HSE06@PBE run on BaTe (barium telluride), slab cut parallel to the (110) plane, around 10 Å in thickness finished: calculated band gap = 2.3 eV